DD-RSH-CAM gives Au_i in o-HfO2 [Pca21, orthorhombic] (remark: a lower state may be missing; spin-orbit coupling matters here, and is left out; the carriers may be the host's own; less sure for a partly filled d or f shell; a charge may not be stable; this method missed its lab check) a transition level above valence band (+4/+3) of 0.84 eV, a transition level below conduction band (+4/+3) of 6.26 eV, a transition level above valence band (+3/+2) of 2.23 eV, a transition level below conduction band (+3/+2) of 4.87 eV, a transition level above valence band (+2/+1) of 2.37 eV and a transition level below conduction band (+2/+1) of 4.73 eV.